Simulation summary

[HSE06] ordered AlSb₀.₇₅As₀.₂₅ in P4̄3m, Wᵢ defect, an ordered alloy: nearest-neighbor W-Al distance (charge state +2) = 2.71 Å, nearest-neighbor W-Al distance (charge state 0) = 2.67 Å